First-principles data

At the PET-OMAD-S (machine-learned potential) level, a neutral Ir-on-Ca antisite in Sr2Ca6IrPd (Fm-3m) (40-atom cell, from the pure elements) shows an E_form of 0.32 eV.
According to PET-OMAD-S (machine-learned potential), a neutral In antisite on the As site (site 1 of 4) in trigonal GaIn3As4 (P3m1, No. 156) (32-atom simulation cell, with respect to the elemental phases) has an E_form of 1.94 eV.
At the PBEsol level, a neutral Mg vacancy in MgLa3O (Pm-3m) (40-atom cell, from the pure elements) (remark: doubtful) shows an E_form of 1.97 eV.
According to r2SCAN+SOC, a neutral Pt vacancy (next to 8 Pt and 4 Y) in YHfPt6 (P4/mmm) (32-atom cell, from the pure elements) (remark: doubtful: it includes the strain energy of another functional's geometry) has an E_form of 1.76 eV.
According to r2SCAN, a neutral C interstitial defect in tetragonal Ga2In4PdLa (P4/mmm, No. 123) (32-atom simulation cell, with respect to the elemental phases) has an E_form of 2.82 eV.
At the PET-MAD-S 1.6 (machine-learned potential) level, a neutral Ar interstitial in Sr2HgGe (Fm-3m) (32-atom cell, from the pure elements) (remark: doubtful) shows an E_form of 3.52 eV.
At the r2SCAN level, a neutral Te-on-Nb antisite in ZrNbTe4 (C2/m) (36-atom cell, from the pure elements) (remark: doubtful: it includes the strain energy of another functional's geometry) shows an E_form of 2.41 eV.
At the r2SCAN level, a neutral N interstitial defect in monoclinic Cr5S8 (C2/m, No. 12) (26-site supercell, μ_Cr at the Cr-rich limit) (remark: not the ground state; doubtful: it includes the strain energy of another functional's geometry) shows an E_form of 2.07 eV.
According to PBEsol, a neutral Ga antisite on the Sb site (next to 4 Ga) in orthorhombic Ga3InSb4 (Pmm2, No. 25) (32-atom simulation cell, with respect to the elemental phases) has an E_form of 1.10 eV.
At the MACE-MPA-0 (machine-learned potential) level, a neutral vacancy on the N sublattice in B1 zirconium mononitride (32-site supercell, μ_N at the N-rich limit) shows an E_form of 2.98 eV.
According to HSE06, a neutral vacancy on the Mo sublattice (site 1 of 2) in a sheet of ReMoS4 (36-atom simulation cell, with respect to the elemental phases) (remark: doubtful: it includes the strain energy of another functional's geometry) has an E_form of 5.58 eV.
At the r2SCAN+rVV10 level, a neutral vacancy on the Zr sublattice in tetragonal Zn3Zr2Sc (P4/mmm, No. 123) (24-atom simulation cell, with respect to the elemental phases) shows an E_form of 2.36 eV.